LDA run on Na5Co2S4Br (Imm2) finished: largest single-site spin moment (m_max) = 1.767 μB
HSE06 run on GaAlNAs(110) surface (P222_1), 3.6 Å film finished: calculated smallest valence-to-conduction band gap at the same k-point = 3.350 eV
PBEsol run on ScRhTe (F-43m), Rh-site Ni, 1 in 8 finished: substitution energy E_sub = 1.3 eV
SevenNet-0 (machine-learned potential) run on Ca2CoNi3P4 (P-4m2), neutral Ca on the Co site, 40-atom cell, from the pure elements finished: defect formation enthalpy ΔHf = 1.3 eV
r2SCAN+rVV10 run on ordered GeS1.5Se0.5, 2D sheet finished: E_vac − E_CBM = 5.8 eV
HSE06 run on MgHgZn2Te4 (P3m1), neutral Zn monovacancy (site 1 of 2), 32-atom cell finished: calculated largest eigenvalue gap in the neighborhood of the Fermi level = 1.383 eV, calculated energy gap between occupied and unoccupied states = 0.000 eV
HSEsol run on BaAuSbTe3(010) surface (P2_1/m), 8.9 Å film finished: calculated band gap = 1.3 eV
rVV10 run on TaGaOCl4 (C2) finished: effective mass of electrons = 1.04 m_e